Computed values

crystal	symmetry	theory	result
VWB3	Cmcm	r2SCAN	density of states at the Fermi level with spin-orbit coupling 0.36 per eV per atom; E<sub>coh</sub> with spin-orbit coupling 6.75 eV/atom
intermetallic Sc<sub>5</sub>Zr<sub>5</sub>Sn<sub>6</sub>	Amm2	r2SCAN	density of states at the Fermi level with spin-orbit coupling 0.46 per eV per atom
intermetallic RhGaSn<sub>3</sub>	C2/m	r2SCAN	density of states at the Fermi level with spin-orbit coupling 0.34 per eV per atom
Zr<sub>4</sub>C<sub>2</sub>Te	R-3m	r2SCAN	density of states at the Fermi level with spin-orbit coupling 0.34 per eV per atom